DFT results

Compound & Space group & Case & Theory & Electronic density of states near the Fermi level (within about 0.4 eV) [states/eV per atom] \\
\hline
PdBiSe & P3m1 & neutral N interstitial, 27-atom cell & rev-vdW-DF2 & 0.460 \\